Simulation summary

PBEsol gives ordered Sr₀.₅Ca₀.₅S (space group P4/mmm) (biaxially strained by -1.5% in the (001) plane) a V/N of 23.9 A^3/atom.

HSE06+D3 predicts that InHBr2 (space group P63/mmc) has a calculated E_gap of 1.36 eV.